First-principles data

Calculations on tetragonal Fe₈V [I4/mmm, No. 139] with r²SCAN yield a DOS at the Fermi level of 0.55 per eV per atom.

Calculations on tetragonal Mg₂Sb [P4/nmm, No. 129] with r²SCAN yield an antimony 5s occupation number per atom of 1.8, an antimony 5s band centre (filled states only, Fermi level at zero) of -10.40 eV, an antimony 5p occupation number per atom of 4.7 and an antimony 5p band centre (filled states only, Fermi level at zero) of -3.73 eV.

With r²SCAN, we obtain for VCoNi6 [Amm2] an elastic tensor component C44 of 146 GPa, an elastic tensor component C55 of 155 GPa and an elastic tensor component C66 of 145 GPa.

Calculations on rhombohedral CeFrTe₂ [R3̄m, No. 166] with r²SCAN+rVV10 (remark: Two compounds that might be among its lowest competing phases, Fr3Ce11Te18 (structure by analogy, space group C2/m, with 32 atoms in its primitive cell) and FrCe3Te5 (structure by analogy, space group Pnma, with 36 atoms in its primitive cell), went uncalculated, so the energy above the hull may be too low) yield an energy above hull (E_hull) of 0.0 meV atom⁻¹.

Calculations on CsRb2BiBr6 [P21/c] with r²SCAN+rVV10 yield a cesium 5p occupation number per atom of 6.0, an occupied Cs 5p band center relative to the valence band maximum of -6.82 eV, a rubidium 4p occupation number per atom of 6.0, an occupied Rb 4p band center relative to the valence band maximum of -9.29 eV, a bismuth 6s occupation number per atom of 2.0 and an occupied Bi 6s band center relative to the valence band maximum of -9.09 eV.

Calculations on LaPd4In2Ga [R-3m] with r²SCAN yield a mean La Bader volume of 22.9 Å^3, a mean Pd Bader volume of 20.8 Å^3, a mean In Bader volume of 18.5 Å^3 and a mean Ga Bader volume of 12.8 Å^3.

Calculations on orthorhombic HgCa₂AsP [Cmc2₁, No. 36] with r²SCAN shifted to the HSE06 gap yield a refractive index along the a axis at 589 nm of 3.72, a refractive index for 589 nm light polarised parallel to the b-axis of 3.86 and a refractive index along the c axis at 589 nm of 3.77.

With r²SCAN, we obtain for Au5Al3 [P4/mmm] a G of 28.2 GPa, an elastic modulus of 79.3 GPa, a lateral contraction ratio ν of 0.41, a volumetric mass density of 13.5 g/cc, a modulus of hydrostatic compression of 139 GPa and an A_U of 1.9.

With r²SCAN+U+rVV10, we obtain for monoclinic FeCs₅O₄ [P2₁/c, No. 14] a mean Bader effective charge Q_B of Cs of 0.77 e, a mean Bader effective charge Q_B of Fe of 1.67 e and a mean Bader effective charge Q_B of O of -1.38 e.

With r²SCAN, we obtain for tetragonal Cu₄MgAs₂ [P4₂/mnm, No. 136] a reflectivity (450 nm) of 54 %, a reflectivity (550 nm) of 57 %, a reflectivity (633 nm) of 49 % and a reflectivity (650 nm) of 48 %.

Calculations on orthorhombic YLu₇O₁₂ [I2₁2₁2₁, No. 24] with r²SCAN yield a G of 73.5 GPa, an elastic modulus of 191 GPa, a lateral contraction ratio ν of 0.30, a volumetric mass density of 8.92 g/cc, a modulus of hydrostatic compression of 161 GPa and an A_U of 0.09.

Calculations on monoclinic Zn₂Ag₇Ba₂ [C2/m, No. 12] with r²SCAN yield a mean Bader effective charge Q_B of Ba of 1.27 e, a mean Bader effective charge Q_B of Ag of -0.39 e and a mean Bader effective charge Q_B of Zn of 0.08 e.

Calculations on monoclinic W₃Y₂Si₄ [P2₁/c, No. 14] with r²SCAN yield a shortest Si–Si bond length of 2.51 angstrom, a d_NN(W–Si) of 2.52 angstrom and a d_NN(Y–Si) of 2.80 angstrom.

Calculations on tetragonal Ga₄Au₃PtY₂ [P4̄m2, No. 115] with r²SCAN yield a L* of 80, a CIELAB a* (+ red, − green) of 2, a colour coordinate b* of 12 and a C* of 12.

Calculations on tetragonal Ru₂LaAs₂ [I4/mmm, No. 139] with r²SCAN yield a bulk modulus B of 110 GPa.

With r²SCAN, we obtain for Nb5Ag [Cmmm] a silver electric field gradient (V_zz) of 5.11 ×10²¹ V/m² and an Ag-site field-gradient asymmetry parameter of 0.43.